Task: estimate the r2SCAN meta-GGA result for cubic GaAuZr in F-43m.
Answer: hole mass (harmonic mean over directions) 0.557 m_e

Task: estimate the DFT (PBEsol) result for rhombohedral SrBaAsI in R3m (remark: doubtful).
Answer: hole mass (harmonic mean over directions) 0.703 m_e

Q: What does SCAN+rVV10 give for monoclinic LuSbO4 in C2/m (remark: doubtful)?
A: The hole mass (harmonic mean over directions) is 6.296 m_e.

Task: estimate the r2SCAN+D3(BJ) result for tetragonal ZnMg4Se5 in I4/m (remark: doubtful).
Answer: hole mass (harmonic mean over directions) 0.588 m_e

Q: What does vdW-DF3-opt2 give for rhombohedral PtSnHfSe6 in R3?
A: The hole mass (harmonic mean over directions) is 0.411 m_e.

Q: What does mTASK give for tetragonal NaRb2TeH in P4/mmm?
A: The hole mass (harmonic mean over directions) is 0.924 m_e.

Q: What does WC give for rhombohedral PtBaH2 in R-3m?
A: The hole mass (harmonic mean over directions) is 0.544 m_e.

Task: estimate the DFT-LDA result for monoclinic BiGa2Cs2AsO in Cm (remark: doubtful).
Answer: hole mass (harmonic mean over directions) 0.316 m_e

Task: estimate the HSE06 hybrid DFT result for trigonal Fe2CaBa3O9 in P-3m1 (remark: not the ground state; doubtful).
Answer: hole mass (harmonic mean over directions) 1.433 m_e

Task: estimate the HSE06 hybrid DFT result for monoclinic Ba2Sb2O5 in P2_1/c (remark: doubtful).
Answer: hole mass (harmonic mean over directions) 1.405 m_e

Q: What does MS1 give for hexagonal CdSrOSe in P6_3mc?
A: The hole mass (harmonic mean over directions) is 0.431 m_e.

Q: What does r2SCAN+rVV10 give for tetragonal VLi2KO4 in I-42m (remark: doubtful)?
A: The hole mass (harmonic mean over directions) is 2.824 m_e.

Task: estimate the N12 result for tetragonal AlCd2AgSe4 in I-42m.
Answer: hole mass (harmonic mean over directions) 0.350 m_e, shear modulus (Hill average) 17.90 GPa, Young's modulus (Hill average) 48.15 GPa, elastic constant C11 68.20 GPa and elastic constant C12 44.20 GPa

Q: What does r2SCAN+D4 give for KNaI2Cl4 in P-1 (remark: doubtful)?
A: The hole mass (harmonic mean over directions) is 1.952 m_e.

Q: What does rev-vdW-DF2 give for trigonal ZnGeSe2 in P3m1?
A: The hole mass (harmonic mean over directions) is 0.548 m_e, the shear modulus (Hill average) is 24.60 GPa, the Young's modulus (Hill average) is 63.17 GPa, the elastic constant C11 is 95.03 GPa and the elastic constant C12 is 33.23 GPa.

Q: What does r2SCAN meta-GGA give for Na2TlNbO4 in I-42m?
A: The hole mass (harmonic mean over directions) is 2.128 m_e.